At the rev-vdW-DF2 level, hexagonal AuZn in No. 187 shows an electronic density of states near the Fermi level (within about 0.2 eV) of 0.379 states/eV per atom.